{"compound": "clean Ir(111)", "system": "Cl atom (bonded to Mo, and to Ir of the surface; Cl-Mo 2.42 Å, Cl-surface Ir 2.44 Å) of intact adsorbed MoO2Cl2, at a coverage of 0.98/nm²", "method": "r2SCAN ΔSCF on r2SCAN+rVV10 geometries", "remark": "not checked against measurements; partly dissociated, with a bond stretched by over 18%; at best metastable, as a reacted form is lower", "Cl 2p3/2 XPS chemical shift referenced to Cl bonded to Mo in the free MoO2Cl2 molecule after addition of the adsorbate-free surface's work function [eV]": -2.51, "Cl 2p3/2 initial-state shift vs. Mo-bound Cl in MoO2Cl2(g), adsorbate-free surface work function added [eV]": 0.32, "electronic relaxation part of the work-function-corrected chlorine 2p3/2 XPS shift vs. Cl attached to Mo in MoO2Cl2 vapour (Φ of the adsorbate-free surface added) [eV]": -2.83}
{"compound": "clean Si(100)-p(2×2) surface with asymmetric dimers", "system": "Cl atom (in Cl2MoO; bonded to Mo; Cl-Mo 2.23 Å) of reacted MoOCl4 (split into Cl2MoO (on Si) and 2 × Cl (on Si)), at a coverage of 0.85/nm²", "method": "r2SCAN ΔSCF on r2SCAN+rVV10 geometries", "remark": "not checked against measurements; other products may be lower; less sure, as electrons probably drifted into a level that the hole pulls down", "EB(Cl 2p3/2) − EB(Cl 2p3/2, Cl bonded to Mo in MoOCl4 gas) [eV]": -1.82, "screening contribution to the Cl 2p3/2 binding energy shift with respect to Cl bound to Mo in gaseous MoOCl4 [eV]": -1.74}
{"compound": "pristine (010) facet of Pnma NiSi (smallest lattice constant b)", "system": "Cl atom (bonded to Si of the surface) of reacted SiHCl3 (split into Cl2HSi (on Ni and Si) and Cl (on Si)), at a coverage of 0.89/nm²", "method": "PBEsol ΔSCF on r2SCAN+rVV10 geometries", "remark": "not checked against measurements; the thin slab distorts; the surface is metastable, as it has a lower form; other products may be lower", "Cl 2p3/2 XPS chemical shift referenced to Cl bonded to Si in the free SiHCl3 molecule after addition of the adsorbate-free surface's work function [eV]": -3.12}
{"compound": "clean W(110)", "system": "Cl atom (in Cl3W; bonded to W, and to W of the surface) of reacted WCl5 (split into Cl3W (on W) and 2 × Cl (on W)), at a coverage of 0.88/nm²", "method": "PBEsol ΔSCF on r2SCAN+rVV10 geometries", "remark": "not checked against measurements; other products may be lower", "Cl 2p3/2 XPS chemical shift referenced to Cl bonded to H in the free HCl molecule after addition of the adsorbate-free surface's work function [eV]": -3.33}
{"compound": "bare m-HfO2(-111) surface", "system": "Cl atom (bonded to Mo, and to Hf of the surface; one of 2 alike) of intact adsorbed MoO2Cl2, at a coverage of 0.76/nm²", "method": "PBEsol ΔSCF on r2SCAN+rVV10 geometries", "remark": "not checked against measurements", "EB(Cl 2p3/2) − EB(Cl 2p3/2, Cl bonded to Mo in MoO2Cl2 gas) [eV]": -2.63}
{"compound": "hydroxylated (111)-oriented slab of bixbyite Y2O3 with 3.1 bridged OH groups per nm²", "system": "Cl atom (in Cl3Hf; bonded to Hf; accepting an H bond from O) of the adsorbed product of the step O-H* + HfCl4 → O-HfCl3* + HCl, at a coverage of 0.52/nm²", "method": "PBEsol ΔSCF on r2SCAN+rVV10 geometries", "remark": "not checked against measurements; the product may have lower forms", "EB(Cl 2p3/2) − EB(Cl 2p3/2, Cl bonded to Hf in HfCl4 gas) [eV]": -3.11}
{"compound": "bare Ru(0001)", "system": "Cl atom (bonded to 3 Ru of the surface) of reacted HCl (split into Cl (on Ru) and H (on Ru)), coverage 0.99 per nm²", "method": "RPBE ΔSCF on r2SCAN+rVV10 geometries", "remark": "not checked against measurements; other products may be lower", "Cl 2p3/2 XPS chemical shift referenced to Cl bonded to H in the free HCl molecule after addition of the adsorbate-free surface's work function [eV]": -3.59}
{"compound": "hydroxylated α-Al2O3 (0001) facet with bridge-bonded OH at a surface concentration of 15.3/nm²", "system": "Cl atom (bonded to Mo; accepting an H bond from O) of intact adsorbed MoOCl4, at a coverage of 0.73/nm²", "method": "PBEsol ΔSCF on r2SCAN+rVV10 geometries", "remark": "not checked against measurements; a bond of the surface opens; less sure, as electrons probably drifted into a level that the hole pulls down", "EB(Cl 2p3/2) − EB(Cl 2p3/2, Cl bonded to Mo in MoOCl4 gas) [eV]": -3.50}
{"compound": "OH-terminated α-cristobalite SiO2(101) bearing 4.9 single Si–OH groups per square nanometer", "system": "Cl atom (in Cl3HMoO; bonded to Mo; one of 3 alike) of the adsorbed product of the step O-MoCl4* + H2O → O-MoCl3(OH)* + HCl (earlier: MoCl5 binds at O-H and loses Cl as HCl), at a coverage of 0.61/nm²", "method": "PBEsol ΔSCF on r2SCAN+rVV10 geometries", "remark": "not checked against measurements; the product may have lower forms", "EB(Cl 2p3/2) − EB(Cl 2p3/2, Cl bonded to H in HCl gas) [eV]": -2.76}
{"compound": "clean Mo(110)", "system": "Cl atom (bonded to Si, and to Mo of the surface) of intact adsorbed SiH2Cl2, at a coverage of 0.89/nm²", "method": "RPBE ΔSCF on r2SCAN+rVV10 geometries", "remark": "not checked against measurements; at best metastable, as a reacted form is lower", "Cl 2p3/2 XPS chemical shift referenced to Cl bonded to Si in the free SiH2Cl2 molecule after addition of the adsorbate-free surface's work function [eV]": -3.04}
{"compound": "β-Si3N4(0001) with 6.0 NH2 and 6.0 NH per nm²", "system": "Cl atom (no bond to the surface; accepting 5 H bonds from N) of reacted HCl (split into Cl (with no bond to the surface) and H (on N)), coverage 0.67 per nm²", "method": "PBEsol ΔSCF on r2SCAN+rVV10 geometries", "remark": "not checked against measurements; other products may be lower", "EB(Cl 2p3/2) − EB(Cl 2p3/2, Cl bonded to H in HCl gas) [eV]": -5.91}
{"compound": "bare, unpassivated (110) NiAl", "system": "Cl atom (bonded to Ti, and to Al of the surface; one of 4 alike) of intact adsorbed TiCl4, at a coverage of 1.08/nm²", "method": "RPBE ΔSCF on r2SCAN+rVV10 geometries", "remark": "not checked against measurements", "Cl 2p3/2 XPS chemical shift referenced to Cl bonded to Ti in the free TiCl4 molecule after addition of the adsorbate-free surface's work function [eV]": -2.55}
{"compound": "H:Si0.5Ge0.5(100)-(2×1) with both atoms of every dimer singly H-terminated", "system": "Cl atom (in Cl3Hf; bonded to Hf; one of 3 alike) of the adsorbed product of the step Si-H* + HfCl4 → Si-HfCl3* + HCl, at a coverage of 0.82/nm²", "method": "PBEsol ΔSCF on r2SCAN+rVV10 geometries", "remark": "not checked against measurements; one random arrangement of the alloy; the product may have lower forms", "EB(Cl 2p3/2) − EB(Cl 2p3/2, Cl bonded to Hf in HfCl4 gas) [eV]": -1.86}
{"compound": "bare RuAl(110)", "system": "Cl atom (in ClSi; bonded to Si) of reacted SiH2Cl2 (split into ClSi (on Ru), 2 × H (on Ru) and Cl (on Al and Ru)), coverage 1.00 per nm²", "method": "RPBE ΔSCF on r2SCAN+rVV10 geometries", "remark": "not checked against measurements; other products may be lower", "Cl 2p3/2 XPS chemical shift referenced to Cl bonded to Si in the free SiH2Cl2 molecule after addition of the adsorbate-free surface's work function [eV]": -2.62}
{"compound": "clean Co(0001)", "system": "Cl atom (in Cl3MoO; bonded to Mo, and to Co of the surface; one of 2 alike) of the adsorbed product of the step MoOCl4 → MoOCl3* + Cl*, at a coverage of 1.19/nm²", "method": "RPBE ΔSCF on r2SCAN+rVV10 geometries", "remark": "not checked against measurements; the product may have lower forms", "Cl 2p3/2 XPS chemical shift referenced to Cl bonded to Mo in the free MoOCl4 molecule after addition of the adsorbate-free surface's work function [eV]": -2.37}
{"compound": "hydroxylated β-Ga2O3(010) at a terminal OH coverage of 5.8 nm⁻² and a bridging OH coverage of 5.8 nm⁻²", "system": "Cl atom (in ClMoO2; bonded to Mo) of the adsorbed product of the step O-H* + MoO2Cl2 → O-MoO2Cl* + HCl, at a coverage of 0.73/nm²", "method": "PBEsol ΔSCF on r2SCAN+rVV10 geometries", "remark": "not checked against measurements; the product may have lower forms", "EB(Cl 2p3/2) − EB(Cl 2p3/2, Cl bonded to Mo in MoO2Cl2 gas) [eV]": -2.45}
{"compound": "amorphous InGaZnO4 with 6.9 OH per nm²", "system": "Cl atom (in Cl4Ta; bonded to Ta) of reacted TaCl5 (split into Cl4Ta (on In and O) and Cl (on Ga)), coverage 0.86 per nm²", "method": "r2SCAN ΔSCF on r2SCAN+rVV10 geometries", "remark": "not checked against measurements; one small patch, and a learned potential made the glass; the surface is metastable, as it has a lower form; other products may be lower", "Cl 2p3/2 CLS w.r.t. site-averaged Ta-bound Cl in TaCl5(g) [eV]": -3.00, "initial-state part of the Cl 2p3/2 shift (relative to Cl bonded to Ta in gaseous TaCl5, the mean over its unlike such atoms) [eV]": -2.09, "final-state (screening) part of the Cl 2p3/2 shift (relative to Cl bonded to Ta in gaseous TaCl5, the mean over its unlike such atoms) [eV]": -0.91}
{"compound": "hydroxylated wurtzite ZnO(0001), with 5.6 bridging OH per nm²", "system": "Cl atom (in Cl3Hf; bonded to Hf) of the adsorbed product of the step O-H* + HfCl4 → O-HfCl3* + HCl, coverage 0.92 per nm²", "method": "HSE06 ΔSCF on r2SCAN+rVV10 geometries", "remark": "not checked against measurements; the slab has an unscreened polarization field; the product may have lower forms", "EB(Cl 2p3/2) − EB(Cl 2p3/2, Cl bonded to Hf in HfCl4 gas) [eV]": -4.33}
{"compound": "clean Cu(111)", "system": "Cl atom (bonded to Al) of intact adsorbed AlCl, at a coverage of 1.14/nm²", "method": "PBEsol ΔSCF on r2SCAN+rVV10 geometries", "remark": "not checked against measurements", "core-level Cl 2p3/2 binding-energy shift (relative to Cl bonded to Al in gaseous aluminium monochloride, after adding the adsorbate-free surface's work function) [eV]": -1.50}
{"compound": "bare, unpassivated (001) surface of the C54 polymorph of TiSi2", "system": "Cl atom (in Cl4Ta; bonded to Ta) of reacted TaCl5 (split into Cl4Ta (on Si and Ti) and Cl (on Ti)), at a coverage of 0.64/nm²", "method": "RPBE ΔSCF on r2SCAN+rVV10 geometries", "remark": "not checked against measurements; the thin slab distorts; the surface is metastable, as it has a lower form; other products may be lower", "Cl 2p3/2 XPS chemical shift (work function of the adsorbate-free surface added) from the average of the chemically distinct Cl atoms bonded to Ta in gas-phase TaCl5 [eV]": -3.40}
{"compound": "hydroxylated monoclinic ZrO2(-111) surface (4.5 bridging OH/nm²)", "system": "Cl atom (bonded to Mo) of intact adsorbed MoO2Cl2, at a coverage of 0.75/nm²", "method": "r2SCAN ΔSCF on r2SCAN+rVV10 geometries", "remark": "not checked against measurements; a bond of the surface opens", "EB(Cl 2p3/2) − EB(Cl 2p3/2, Cl bonded to Mo in MoO2Cl2 gas) [eV]": -2.80, "Cl 2p3/2 BE shift, initial-state part (reference: Cl bonded to Mo in gas-phase MoO2Cl2) [eV]": -1.43, "screening contribution to the Cl 2p3/2 binding energy shift with respect to Cl bound to Mo in gaseous MoO2Cl2 [eV]": -1.37}
{"compound": "bare TiN(100)", "system": "Cl atom (bonded to Ta) of intact adsorbed TaCl5, coverage 0.86 per nm²", "method": "RPBE ΔSCF on r2SCAN+rVV10 geometries", "remark": "not checked against measurements; a charge-transfer final state, so the main line may lie higher", "chemical shift ΔEb of the Cl 2p3/2 photoelectron line against TaCl5 vapour (Cl on Ta, 2.27 Å from its non-hydrogen neighbour) once the substrate's work function before adsorption is added [eV]": -5.51}